Q: What does ωB97M-V/SMD//B3LYP-D4 give for the aqueous oxidation of the Si-Si bond of SiH2-SiH2 in the ring SiH2(SiH2)5 (a cluster model of amorphous silicon) by H2O2 (3 further explicit waters, etchant at 1 mol/L, multistep oxidation) (remark: this method missed its lab check)?
A: The Gibbs free energy of the reactant complex relative to the separated reactants at 25 °C is 29.5 kJ mol⁻¹, the free energy ΔG of the reaction intermediate referenced to infinitely separated reactants (adduct, 25 °C) is 107.0 kJ mol⁻¹, the second transition-state free energy at 25 °C for silicon–oxygen bond formation with hydrogen transfer and cleavage of the Si–Si and O–O bonds, referenced to infinitely separated reactants is 128.7 kJ mol⁻¹ and the ΔG of the product complex vs. separated reactants (25 °C) is -453.5 kJ mol⁻¹.

Task: estimate the ωB97M-V/C-PCM//B3LYP-D4 result for the aqueous cleavage of the Si-Ge bond of Si(OH)F2-GeH3 (a cluster model of SiGe) by HF (3 further explicit waters, etchant at 1 mol/L, associative path) (remark: this method missed its lab check).
Answer: Gibbs free energy of the reactant complex relative to the separated reactants at 25 °C 26.6 kJ mol⁻¹, ΔG_TS1 vs. isolated reactants (Si–F bond making plus 2 H transfers, T = 25 °C) 39.2 kJ mol⁻¹, free energy ΔG of the reaction intermediate referenced to infinitely separated reactants (adduct, 25 °C) 22.5 kJ mol⁻¹, ΔG‡ of TS2 (Si–Ge scission with 2 H transfers, 25 °C) measured from the separated reactants 82.4 kJ mol⁻¹ and ΔG of the product complex vs. separated reactants (25 °C) -82.2 kJ mol⁻¹

Task: estimate the ωB97M-V/SMD//B3LYP-D4 result for the aqueous cleavage of the Si-N bond of SiF3-NHSiH3 (a cluster model of silicon nitride) by HF (4 further explicit waters, etchant at 1 mol/L, associative path) (remark: this method missed its lab check).
Answer: Gibbs free energy of the reactant complex relative to the separated reactants at 25 °C 29.2 kJ mol⁻¹, ΔG‡(TS1) vs. separated reactants (Si–F formation + H transfer, 25 °C) 29.2 kJ mol⁻¹, free energy of intermediate 1 (adduct) at 25 °C with respect to the separated reactants -6.5 kJ mol⁻¹, Gibbs free energy of the second transition state (H transfer) relative to the separated reactants at 25 °C -1.4 kJ mol⁻¹, second-intermediate free energy referenced to the free reactants (adduct, 25 °C) -20.3 kJ mol⁻¹ and Gibbs free energy of TS3 (Si-O bond formation) relative to the separated reactants at 25 °C -10.6 kJ mol⁻¹

Q: What does LC-ωPBE-D3(BJ)/SMD//B3LYP-D4 give for the aqueous Si-O bond cleavage by the HF + H3O⁺ pair in the silylated oxide or low-k film cluster model SiH(CH3)2-OSiH3 (adduct-free direct pathway, 1 M etchant as a preformed complex, 3 added explicit waters) (remark: this method missed its lab check)?
A: The Gibbs free energy of the reactant complex relative to the separated reactants at 25 °C is 30.2 kJ mol⁻¹, the ΔG(25 °C) for separated reactants → TS (Si–O cleavage with Si–F formation and 2 H transfers) is 71.5 kJ mol⁻¹ and the ΔG of the product complex vs. separated reactants (25 °C) is 17.8 kJ mol⁻¹.

Q: What does LC-ωPBE-D3(BJ)/SMD//B3LYP-D4 give for Si–O bond cleavage by H3PO4 in the low-k organosilicate cluster model Si(CH3)(OH)2-OSiH3 in aqueous solution (4 added explicit waters, c(etchant) = 1 mol/L, along the associative path) (remark: this method missed its lab check)?
A: The Gibbs free energy of the reactant complex relative to the separated reactants at 25 °C is 21.6 kJ mol⁻¹, the free energy of the Si–O bond-forming transition state TS1 relative to the isolated reactants at 25 °C is 74.8 kJ mol⁻¹, the free energy ΔG of the reaction intermediate referenced to infinitely separated reactants (adduct, 25 °C) is 68.6 kJ mol⁻¹, the Gibbs free energy of TS2 (Si–O bond cleavage with H transfer) relative to the separated reactants at 25 °C is 74.9 kJ mol⁻¹ and the ΔG of the product complex vs. separated reactants (25 °C) is 21.9 kJ mol⁻¹.

Task: estimate the ωB97M-V/SMD//B3LYP-D4 result for the aqueous reaction Ge(OH)3-OH + H3O⁺ (acid hydrolysis of the Ge-O bond) (3 added explicit waters, c(etchant) = 1 mol/L, along the associative path) (remark: this method missed its lab check; probably too high, as the hydronium must stay beside the bond).
Answer: Gibbs free energy of the reactant complex relative to the separated reactants at 25 °C 30.3 kJ mol⁻¹, ΔG‡(TS1) vs. separated reactants (Ge–O formation + H transfer, 25 °C) 45.8 kJ mol⁻¹, free energy ΔG of the reaction intermediate referenced to infinitely separated reactants (adduct, 25 °C) 41.2 kJ mol⁻¹, Gibbs free energy of TS2 (Ge–O bond cleavage with H transfer) relative to the separated reactants at 25 °C 45.9 kJ mol⁻¹ and ΔG of the product complex vs. separated reactants (25 °C) 28.2 kJ mol⁻¹

Q: What does r2SCAN-D4/SMD//B3LYP-D4 give for Si-Si bond scission of SiH3-SiH3 by water in aqueous solution (silicon cluster model) (1 M etchant, no further explicit water, direct path not via an adduct) (remark: this method missed its lab check; a structure keeps a stray imaginary mode)?
A: The Gibbs free energy of the reactant complex relative to the separated reactants at 25 °C is 10.3 kJ mol⁻¹.

Q: What does ωB97M-V/C-PCM//B3LYP-D4 give for the aqueous oxidation of the Ge-Ge bond of GeH2(OH)-GeH3 (a cluster model of germanium) by ClO⁻ (3 further explicit waters, etchant at 1 mol/L, multistep oxidation) (remark: this method missed its lab check)?
A: The Gibbs free energy of the reactant complex relative to the separated reactants at 25 °C is 25.8 kJ mol⁻¹, the free energy ΔG of the reaction intermediate referenced to infinitely separated reactants (adduct, 25 °C) is 26.4 kJ mol⁻¹, the Gibbs energy of the second transition state relative to the separated reactants (Ge-O forms, Ge-Ge breaks and O-Cl breaks, 25 °C) is 83.3 kJ/mol and the ΔG of the product complex vs. separated reactants (25 °C) is -335.1 kJ mol⁻¹.